DFT results

| Formula | Space group | Case | Functional | Remark | Result |
|---|---|---|---|---|---|
| InGaS₃ | R3c | - | DFT (PBE) | - | Voigt–Reuss–Hill shear modulus 17.12 GPa; Hill-averaged Young's modulus 47.46 GPa; elastic stiffness constant C11 115.4 GPa; elastic stiffness constant C12 72.17 GPa; elastic stiffness constant C13 37.81 GPa; elastic stiffness constant C33 105.1 GPa |
| Cd₅HgS₅Se | P3m1 | at 0.5 GPa | r²SCAN+rVV10 | - | electron band mass 0.12 m_0 |
| CdMnTe₂ | P3̄m1 | -2% uniaxial strain along [0001] | DFT-LDA | - | mean carrier speed at the Fermi energy 3.581 10⁵ m/s; spin polarization P close to the Fermi level -9.49 %; max. atomic spin moment m_s 3.780 μ_B; E(ε) − E(0) 1.039 meV/atom; uniaxial stress (tension positive) -0.546 GPa |
| Re₂S₃Se | - | 2D sheet | LDA+SOC | - | calculated energy band gap 0.00 eV |
| WSe₃ | P4/ncc | - | GFN1-xTB (tight binding) | doubtful: it relaxed to a cell whose proportions differ from the given one's by over 8% | electron band mass 0.72 m_0 |
| CaCo2CO | Fmmm | - | PET-OMat-S (machine-learned potential) | doubtful: it relaxed to a cell whose proportions differ from the given one's by over 8% | frequency of the lowest Γ-point optical mode (negative values denote imaginary frequencies) -154.8 cm^-1 |
| CoAl | P6₃/mmc | spins ferromagnetic | DFT (PBE) | - | N(E) within ~0.4 eV of E_F 0.857 states/eV per atom; spin polarization P close to the Fermi level -29.74 %; max. atomic spin moment m_s 0.627 μ_B |
| Pb4SSeTe2 | P2/m | +1.8% shear strain between [100] and [010] | HSE03 | - | calculated energy band gap 0.85 eV |
| SnZnS₂ | P6̄m2 | at 0.5 GPa | rev-vdW-DF2 | - | electron band mass 0.57 m_0 |
| AlNbO₄ | P4̄m2 | - | PBE0@PBE | - | calculated energy band gap 4.90 eV |
| WCuAl₁₀ | R3̄ | - | EAM (force field) | - | Voigt–Reuss–Hill shear modulus 27.73 GPa; Hill-averaged Young's modulus 75.34 GPa; elastic stiffness constant C11 141.0 GPa; elastic stiffness constant C12 79.32 GPa; elastic stiffness constant C13 60.26 GPa; elastic stiffness constant C33 123.7 GPa |
| ScAlN₂ | P3m1 | - | MACE-MPA-0 (machine-learned potential) | - | incompressibility 162 GPa |